At the r²SCAN level, P on Si's site near Si on Rh's site in RhSi (Pnma) shows a distance from the P defect atom to the nearest Si site of the perfect lattice of 0.05 Å.